{"formula": "Co2HfGa", "sg": "#225", "xc": "r²SCAN", "computed E_gap [eV]": 0.00}
{"formula": "Ag2Cr2O7", "sg": "#2", "xc": "HSE", "computed E_gap [eV]": 2.45}
{"formula": "BaCrN2", "sg": "#64", "xc": "r²SCAN", "computed E_gap [eV]": 0.00}
{"formula": "cheremnykhite (Pb3Zn3V2TeO14)", "measured": "band gap = 3.68 eV (trigonal)", "xc": "HSE", "computed E_gap [eV]": 4.31}
{"formula": "Gd3RuO7", "sg": "#36", "xc": "HSE", "computed E_gap [eV]": 2.16}
{"formula": "AcBi3S6", "sg": "#11", "xc": "HSE06 with spin-orbit coupling", "computed E_gap [eV]": 1.25}
{"formula": "dehydrated hemimorphite (Zn4Si2O7(OH)2)", "xc": "HSE", "computed E_gap [eV]": 5.03}
{"formula": "Y4Zr3O12", "sg": "#2", "xc": "DD-RSH-CAM with spin-orbit coupling", "computed E_gap [eV]": 7.16}